Simulation summary

Q: What does r²SCAN give for WMnGa4 in No. 181?
A: The formation enthalpy is 0.02 eV atom⁻¹.

Q: What does r2SCAN+U+rVV10 give for potassium tetrachlorochromate(II) (K2CrCl4) in No. 14?
A: The formation enthalpy is -1.87 eV atom⁻¹.
In experiments on K2CrCl4 (phase not stated), the formation enthalpy is -303.6 kcal/mol, or -1.881 eV/atom.